Formula	Symmetry	Functional	Hole effective mass along a [m0]	Hole effective mass along [010] [m0]	Hole mass parallel to the c-axis [m0]
orthorhombic FrGdMnSe3	Cmcm	r2SCAN+rVV10	3.3	3.6	4.8